Calculated properties

| formula | symmetry | case | theory | remark | result | experiment |
|---|---|---|---|---|---|---|
| tetragonal RuPdGe | P4/nmm | -1.5% biaxial strain in the (001) plane | AM05 | - | DOS near E_F (about ±0.2 eV) 1.288 states/eV per atom; highest spin moment of any atom 0.001 Bohr magnetons | - |
| cubic KCaWNbO6 | F-43m | - | GGA-PBE | - | DOS near E_F (about ±0.2 eV) 0.243 states/eV per atom | - |
| hexagonal Be2TaVGa2 | P-6m2 | - | GGA-PBEsol | doubtful | DOS near E_F (about ±0.2 eV) 0.611 states/eV per atom | - |
| hexagonal ZrReSi | P-62m | at 3 GPa | DFT-LDA | - | DOS near E_F (about ±0.2 eV) 0.275 states/eV per atom | - |
| Ti3Ni3Al2 | Pm | +2% biaxial strain in the (001) plane | GGA-PBEsol | - | DOS near E_F (about ±0.2 eV) 0.948 states/eV per atom; energy relative to the unstrained structure 5.807 meV atom⁻¹; half-trace of the in-plane stress tensor (compression negative) 3.267 GPa | - |
| cubic Ru | Fm-3m | - | GGA-PBE | - | DOS near E_F (about ±0.2 eV) 1.114 states/eV per atom; mean magnitude of the group velocity on the Fermi surface 6.648 10⁵ m/s; G_VRH 183.2 GPa; VRH Young's modulus 458.2 GPa; elastic stiffness constant C11 468.2 GPa; elastic stiffness constant C12 225.4 GPa | Ru (P63/mmc): Young's modulus 414 GPa (static); Ru (hcp, P63/mmc): shear modulus 173 GPa (298 K, annealed) |
| cubic Ru3Si | Fm-3m | - | r²SCAN | - | DOS near E_F (about ±0.2 eV) 0.920 states/eV per atom; mean magnitude of the group velocity on the Fermi surface 2.685 10⁵ m/s; spin polarisation near the Fermi level 28.62 %; highest spin moment of any atom 1.708 Bohr magnetons | - |
| WC-type MoP | - | -1% biaxial strain in the (10-10) plane | vdW-DF-cx | - | DOS near E_F (about ±0.2 eV) 0.389 states/eV per atom; mean magnitude of the group velocity on the Fermi surface 6.221 10⁵ m/s; energy relative to the unstrained structure 4.113 meV atom⁻¹; half-trace of the in-plane stress tensor (compression negative) -4.690 GPa | - |
| rhombohedral HgGeAsBi | R3m | - | DFT-LDA | - | DOS near E_F (about ±0.2 eV) 0.573 states/eV per atom; mean magnitude of the group velocity on the Fermi surface 3.450 10⁵ m/s | - |
| orthorhombic Ag2CuSb | Pmn2_1 | - | GGA-PBEsol | - | DOS near E_F (about ±0.2 eV) 0.240 states/eV per atom | - |
| rhombohedral GeSb2Se4 | R-3m | - | vdW-DF-C09 | doubtful | DOS near E_F (about ±0.2 eV) 0.308 states/eV per atom | - |
| tetragonal TaVS5 | I4mm | at 3 GPa | GGA-PBEsol | - | DOS near E_F (about ±0.2 eV) 0.542 states/eV per atom | - |
| orthorhombic LiLaPbP2 | Pmmm | -2.25% biaxial strain in the (001) plane | vdW-DF-cx | - | DOS near E_F (about ±0.2 eV) 0.287 states/eV per atom; half-trace of the in-plane stress tensor (compression negative) -3.698 GPa | - |
| rutile VO2 | - | - | GGA-PBEsol | - | DOS near E_F (about ±0.2 eV) 0.504 states/eV per atom; spin polarisation near the Fermi level 84.05 %; highest spin moment of any atom 1.015 Bohr magnetons | - |
| hexagonal Mg6AlSn | P-6m2 | +1.5% biaxial strain in the (11-20) plane | DFT-LDA | - | DOS near E_F (about ±0.2 eV) 0.364 states/eV per atom | - |
| trigonal Nb3RuN4 | P3m1 | +1.5% biaxial strain in the (0001) plane | GGA-PBEsol | - | DOS near E_F (about ±0.2 eV) 0.459 states/eV per atom; energy relative to the unstrained structure 6.128 meV atom⁻¹; half-trace of the in-plane stress tensor (compression negative) 6.031 GPa | - |
| tetragonal Cu2TlTe2 | I4/mmm | +1% biaxial strain in the (001) plane | GGA-PBEsol | - | DOS near E_F (about ±0.2 eV) 0.360 states/eV per atom | - |
| monoclinic ordered TiSi0.75Ge0.25 | P2/m | +2.4% biaxial strain in the (001) plane | revPBE | - | DOS near E_F (about ±0.2 eV) 0.588 states/eV per atom; energy relative to the unstrained structure 8.143 meV atom⁻¹; half-trace of the in-plane stress tensor (compression negative) 3.166 GPa | - |
| orthorhombic IrMoO5 | Amm2 | +1.2% biaxial strain in the (001) plane | GGA-PBEsol | - | DOS near E_F (about ±0.2 eV) 0.287 states/eV per atom; energy relative to the unstrained structure 6.061 meV atom⁻¹; half-trace of the in-plane stress tensor (compression negative) 6.452 GPa | - |
| hexagonal NbSSe | P6_3mc | - | DFT-LDA | - | DOS near E_F (about ±0.2 eV) 0.894 states/eV per atom | - |
| hexagonal RuBr3 | P6_3/mcm | +2.4% biaxial strain in the (0001) plane, other dimensions held | PBE+D3(BJ) | - | DOS near E_F (about ±0.2 eV) 0.764 states/eV per atom; energy relative to the unstrained structure 2.211 meV atom⁻¹; half-trace of the in-plane stress tensor (compression negative) 0.658 GPa | - |
| fcc Cu | - | - | DFT-LDA | - | DOS near E_F (about ±0.2 eV) 0.285 states/eV per atom; mean magnitude of the group velocity on the Fermi surface 11.31 10⁵ m/s | - |
| rhombohedral HfSnNO | R3m | - | rSCAN | - | DOS near E_F (about ±0.2 eV) 0.113 states/eV per atom | - |
| ScVBr6 | P-31m | on the lattice of ScVCl6 | vdW-DF-cx | - | DOS near E_F (about ±0.2 eV) 0.652 states/eV per atom; spin polarisation near the Fermi level 99.96 %; highest spin moment of any atom 1.802 Bohr magnetons | - |